When GaV<sub>3</sub> (Cmcm) is calculated with r²SCAN, the reflectivity (450 nm) is 55 %, the reflectivity (550 nm) is 53 %, the reflectivity (633 nm) is 57 % and the reflectivity (650 nm) is 57 %.
We ran r²SCAN on Al<sub>3</sub>Ni<sub>12</sub>Mo (P4/mmm) and found that its Fermi-level density of states is 0.43 per eV per atom.
When Mg<sub>2</sub>ScLa (P4/mmm) is calculated with r²SCAN, the μ_0M_s is 0.001 T and the spin polarization of the density of states at the Fermi level is 2 %.
When Sn<sub>2</sub>MnRbBr<sub>8</sub> (P-1) is calculated with r2SCAN+U+rVV10, the Rb 4p electron count per atom (filled states) is 6.0, the band center ε_4p − E<sub>F</sub> of occupied Rb states is -10.23 eV, the Mn 3d electron count per atom (filled states) is 5.2, the band center ε_3d − E<sub>F</sub> of occupied Mn states is -3.88 eV, the Sn 5s electron count per atom (filled states) is 1.8 and the band center ε_5s − E<sub>F</sub> of occupied Sn states is -5.38 eV.
We ran r²SCAN on Ga<sub>16</sub>Pd<sub>7</sub>Zr<sub>6</sub> (Fm-3m) and found that its reflectivity (450 nm) is 54 %, its reflectivity (550 nm) is 57 %, its reflectivity (633 nm) is 55 % and its reflectivity (650 nm) is 55 %.
When PtLa<sub>2</sub>CaBa (P4/mmm) is calculated with r²SCAN, the interband imaginary permittivity ε″ at 0.5 eV is 60, the interband imaginary permittivity ε″ at 0.75 eV is 36, the interband imaginary permittivity ε″ at 1 eV is 26, the interband imaginary permittivity ε″ at 1.25 eV is 22, the interband imaginary permittivity ε″ at 1.5 eV is 16 and the interband imaginary permittivity ε″ at 2 eV is 14.
We ran r²SCAN on ZnNi<sub>6</sub>Mn (P4/mmm) and found that its nearest-neighbour bond length d(Ni–Zn) is 2.49 Å, its nearest-neighbour bond length d(Mn–Ni) is 2.50 Å and its Ni–Ni nearest-neighbor distance is 2.50 Å.
We ran r²SCAN on ZnTiSc<sub>2</sub>C (P4/mmm) and found that its mean atoms-in-molecules (AIM) basin volume for Sc is 11.6 Å³, its mean atoms-in-molecules (AIM) basin volume for Ti is 13.3 Å³, its mean atoms-in-molecules (AIM) basin volume for Zn is 31.0 Å³ and its mean atoms-in-molecules (AIM) basin volume for C is 16.3 Å³.
When AuTi<sub>4</sub>SiN<sub>2</sub> (P-6m2) is calculated with r²SCAN, the Ti 3d electron count per atom (filled states) is 2.8, the band center ε_3d − E<sub>F</sub> of occupied Ti states is -2.87 eV, the Au 5d electron count per atom (filled states) is 9.6, the band center ε_5d − E<sub>F</sub> of occupied Au states is -5.02 eV, the Si 3p electron count per atom (filled states) is 2.9 and the band center ε_3p − E<sub>F</sub> of occupied Si states is -3.82 eV.
When Ni<sub>9</sub>La<sub>3</sub>Si<sub>2</sub> (Immm) is calculated with r²SCAN, the Fermi-level density of states is 0.63 per eV per atom.
We ran r²SCAN on SnTaSc (P4/nmm) and found that its Fermi-level density of states g(E<sub>F</sub>) in the presence of SOC is 0.65 per eV per atom.
We ran r²SCAN on GaIr<sub>2</sub>Y<sub>2</sub> (Immm) and found that its Fermi-level density of states g(E<sub>F</sub>) in the presence of SOC is 0.49 per eV per atom.
When Pb2HgS2I2 (C2/m) is calculated with r2SCAN+rVV10, the electron density-of-states effective mass is 0.63 m0, the CB effective density of states at 300 K is 1.2e+19 cm⁻³, the energy distance from the lowest conduction band to the next is 0.78 eV, the m<sub>h</sub> is 2.3 m0, the density of states effective mass of holes is 5.3 m0 and the valence-band effective DOS at 300 K is 3e+20 cm⁻³.
We ran r²SCAN on MgSr (Pm-3m) and found that its interband imaginary permittivity ε″ at 0.5 eV is 55, its interband imaginary permittivity ε″ at 0.75 eV is 19, its interband imaginary permittivity ε″ at 1 eV is 12, its interband imaginary permittivity ε″ at 1.25 eV is 8.1, its interband imaginary permittivity ε″ at 1.5 eV is 8.2 and its interband imaginary permittivity ε″ at 2 eV is 12.
When Au<sub>4</sub>MnMg (P4/mmm) is calculated with r²SCAN, the average partial charge on magnesium by Bader partitioning is 1.65 e, the average partial charge on manganese by Bader partitioning is 1.05 e and the average partial charge on gold by Bader partitioning is -0.68 e.
When C<sub>4</sub>H<sub>9</sub>NOS<sub>2</sub> (P-1) is calculated with r2SCAN+rVV10, the electron density-of-states effective mass is 6.1 m0, the CB effective density of states at 300 K is 3.8e+20 cm⁻³, the energy distance from the lowest conduction band to the next is 0.06 eV, the m<sub>h</sub> is 4.3 m0, the density of states effective mass of holes is 6.4 m0 and the valence-band effective DOS at 300 K is 4.1e+20 cm⁻³.